{"formula": "(0001)-oriented wurtzite Al0.86Sc0.14N between short-circuited nitrogen-terminated VN(111) electrodes", "case": "single-domain film 8 cation planes thick, atomically sharp contacts, less abundant cation ordered in zigzag chains, rock-salt VN strained to match the film, interface at the head of the polarization vector", "xc": "r2SCAN+rVV10", "remark": "not checked against measurements; an electrode reconstructed", "areal density of contacts from the film's Sc to the electrode's V [per nm²]": 4.9, "shortest length of contacts from the film's Sc to the electrode's V [Å]": 2.85, "mean length of contacts from the film's Sc to the electrode's V [Å]": 3.47, "areal density of contacts from the film's Al to the electrode's V [per nm²]": 4.9, "shortest length of contacts from the film's Al to the electrode's V [Å]": 2.99, "mean length of contacts from the film's Al to the electrode's V [Å]": 3.01}